Simulation summary

crystal; case; functional; remark; shortest distance from the molecule's Ru to the surface's Ru [Å]; shortest distance from the molecule's O to the surface's Ru [Å]; elongation of the molecule's most stretched Ru-O bond on adsorption [%]; net Bader charge of the adsorbed molecule [e]
bare Ru(10-10) surface; RuO4 adsorbed, surface cell area 0.92 nm²; r²SCAN+rVV10; "a bond of the adsorbed molecule is much longer than in the gas; r2SCAN+rVV10's magnetism here may be an artefact"; 2.53; 2.01; 23; -2.58